Simulation summary

B2NP in P-6m2 by DFT (LDA) => formation energy per atom 0.02 eV atom⁻¹
ordered Sc₀.₅Al₀.₅N in R3̄m, -1% biaxial strain in the (10-10) plane by DFT (PBEsol) (remark: doubtful) => electron band mass 0.35 m₀